formula & space group & system & theory & remark & result \\
\hline
amorphous In-Zn oxide (In:Zn = 1:1) & - & metal with a share of the trapped electrons at interstitial H (charge -1; with two electrons trapped on metals) & HSE06 ΔSCF on r2SCAN geometries & not checked against measurements; a learned potential made the glass; most sites may ionize in a larger cell; some sites aren't minima in HSE06; most sites include a lasting rearrangement of the glass; most sites are probably less stable than at charge +1 & 1-standard-deviation spread of the In 3d XPS chemical shift over the 38 sites at which that atom is indium 0.31 eV \\
clean (10-10) surface of β-Si3N4 & - & Cl atom (bonded to Si, and to Si of the surface) of intact adsorbed SiCl4, adsorbed at a surface density of 0.76 × 10¹⁴ per cm² & r2SCAN ΔSCF on r2SCAN+rVV10 geometries & its lab check passed, but had no case like this; at best metastable, as a reacted form is lower & Cl 2p3/2 core ionization energy (relative to the vacuum level of the surface with no adsorbate, calibrated using one experimental peak) 207.33 eV \\
α-cristobalite SiO2(101) with 4.9 single silanols per nm² & - & reaction O-Hf(OiPr)3* → O-HfH(OiPr)2* + Me2C=O (β-hydride elimination; following O-H* + Hf(OiPr)4 → O-Hf(OiPr)3* + iPrOH; the grafted Hf is bonded to one O and one OH of the surface), 1.63 nm² cell & r2SCAN+rVV10 & charges from the smooth valence density & Bader charge on the reacting Hf atom in the transition state 2.56 e; Bader charge on the reacting C atom in the transition state 0.90 e; Bader charge on the reacting O atom in the transition state -1.25 e; Bader charge on the reacting H atom in the transition state -0.55 e \\
HfZrO4 (hafnium zirconate) & Pc, monoclinic & O self-interstitial, N↑ − N↓ equivalent to 1 μB at q = -1 and 0 μB at q = -2 & HISS & one charge is never the lowest (negative U); the host also self-traps holes; from an extrapolated curve; such barriers missed their lab check, and real ones can be far lower & hole capture barrier Eb (classical, CCD, initial charge state q = -2) 0.06 eV \\
O interstitial in low-density amorphous InGaZnO4 (4.75 g/cm³) & - & site whose relaxed geometry at charge 0 is a peroxide anion, neighbors In at 2.17 and 2.25 Å for one O, Zn at 2.09 Å and In at 2.16 Å for its partner, EF at the bottom of the conduction band, ½O2 as reference & HISS & a learned potential made the glass; not checked against measurements, and a related check on crystals missed; a single hole may be bound too weakly; one site in one model; includes a lasting rearrangement of the glass & defect formation energy, q = -1 -0.21 eV \\
Ru(cyclo-CCHCHCHCH)(C2H5)(CO)2* → Ru(C2H5)(CO)2* + cyclo-CCHCHCHCH* on Ru(10-11) & - & - & rev-vdW-DF2 & this method puts whole depositions too far uphill; a ligand is bound by another atom than usual; an adsorbate's ring lies on the surface, and has nearly left its metal & ΔE_rxn (species adsorbed separately) 0.03 eV \\
wurtzite GaN & P63mc & P on N's site next to interstitial Ga, net spin 0 μB at charge +3 and 1 μB at charge +2, in a metastable form at charge +3 & HSE06 & one charge is never the lowest (negative U) & ΔQ (+3/+2) 4.65 amu^½ Å; largest shift in atomic position between the relaxed +3 and +2 charge states 0.34 Å \\
cluster of 4 Re atoms on freestanding single-layer MoS2 with one S vacancy per 16 top-layer S sites & - & most favorable adsorption geometry found, cluster unreacted with the surface & r2SCAN+rVV10 & this method missed its lab check; rests on an intact structure that is metastable against reacting with the surface & energy per atom relative to the bulk metal 2.77 eV; cluster binding energy per atom with respect to atoms in vacuum (> 0 if bound) 5.19 eV \\